We ran r²SCAN on L12 Fe₃Ni(111) surface (6.0 Å thick film) and found that its net magnetic moment is 2.36 μB per atom.

When orthorhombic BaSr₂RhO₅(100) surface (space group #71) (7.6 Å thick film) is calculated with PBEsol, the net magnetic moment is 0.11 μB per atom.

We ran PBEsol on rhombohedral Ni₃Fe(112̄0) surface (space group #166) (6.2 Å thick film) and found that its net magnetic moment is 1.19 μB per atom.

We ran PBEsol on orthorhombic MnBiSe₂Br(010) surface (space group #62) (8.0 Å thick film) (remark: not the ground state) and found that its net magnetic moment is 1.00 μB per atom.

When monoclinic iron(II) niobate(001) surface (space group #12) (6.0 Å thick film) is calculated with r²SCAN, the net magnetic moment is 0.44 μB per atom.

When the (100) surface of BiMnO3 (space group Pnma) (11.2 Å film) is calculated with HSE06, the net magnetic moment is 0.80 μB per atom.

We ran r2SCAN+rVV10 on tetragonal CrPt₅(110) surface (space group #123) (7.7 Å thick film) and found that its net magnetic moment is 0.49 μB per atom.

We ran PBEsol on orthorhombic EuIrSn₂(001) surface (space group #63) (15.0 Å thick film) and found that its net magnetic moment is 1.71 μB per atom.

We ran vdW-DF-cx on monoclinic FeCoPt₂(010) surface (space group #8) (6.7 Å thick film) and found that its net magnetic moment is 1.43 μB per atom.

We ran r²SCAN on tetragonal CaCo₄In₆(001) surface (space group #121) (4.8 Å thick film) and found that its net magnetic moment is 0.50 μB per atom.

When tetragonal LuMn₂Ge₂(100) surface (space group #139) (7.7 Å thick film) is calculated with PBEsol, the net magnetic moment is 0.81 μB per atom.

We ran r²SCAN on monoclinic Fe₅C₂(001) surface (space group #15) (4.9 Å thick film) and found that its net magnetic moment is 1.73 μB per atom.